First-principles data

crystal; symmetry; case; functional; computed VBM–CBM gap [eV]
ordered Zn0.75Hg0.25Se0.5S0.25Te0.25; Pm; -; HSE06 hybrid DFT; 1.15
ZnNiP; I4/mmm; on the lattice of MgNiP; WC; 0.00
Au2GaMn; Fm-3m; -; OFR2; 0.00
KLa2NbO6; C2/m; -1% biaxial strain parallel to (001); BLYP; 3.93
ClLuO4Sb2; P4/mmm; -; r2SCAN meta-GGA; 1.31
La2Au4Zn2GaSn; C222; -; HSE06 hybrid DFT; 0.00
MgHgS2; P3m1; -; DFT-LDA; 0.47
AlO; Imm2; in the GaO lattice; SG4; 2.27